Simulation summary

crystal	space group	functional	remark	energy of mixing ΔE<sub>mix</sub> (reference states: CdSe and MgSe, both in space group P3121) [meV per atom]
MgCd<sub>2</sub>Se<sub>3</sub>	C2	r2SCAN	doubtful: a label or description may not fit the structure that was computed	35.55